DFT results

Formula  Space group  Method  Average Bader charge of Pt [e]  Average Bader charge of B [e]
PtB  R-3m  r²SCAN  -0.51  0.51